Simulation summary

A (110) slab of MoCu (space group P4/mmm, No. 123) (9.1 Å thin film) was studied in HSE06, where its calculated band gap equals 0.00 eV.
SrFe2NAs (space group Cmcm, No. 63) was studied in PBEsol, where its calculated band gap equals 0.00 eV.
Within TASK, InAlSe2 (space group C2/c, No. 15) is found to have a calculated band gap of 1.27 eV.
The (10-10) surface of Mg3RuPd2Sn3 (space group P-62m) (13.1 Å film) was studied in HISS, where its calculated band gap equals 0.00 eV.
MoVSe2Te2 (space group Pm, No. 6) was studied in LDA, where its calculated band gap equals 0.00 eV.
V3CoNi2Si3 (space group P3m1, No. 156) was studied in LDA, where its calculated band gap equals 0.00 eV.
Within WC, InAl3P3Sb (space group Cm, No. 8) is found to have a calculated band gap of 0.41 eV.
Within LDA, the (100) surface of SrScPd2Al (space group I-4m2) (8.5 Å film) is found to have a calculated band gap of 0.00 eV.